Calculated properties

Task: estimate the HSE06+D3(BJ) result for NbS2 in C2/m.
Answer: volume per atom 17.7 Å3/atom

Task: estimate the r²SCAN+D3(BJ) result for Cs₂Se in No. 225.
Answer: volume per atom 49.1 Å3/atom